Calculated properties

[r2SCAN meta-GGA] Sn5O6 (space group P-1): net magnetization = 0.0 μB/atom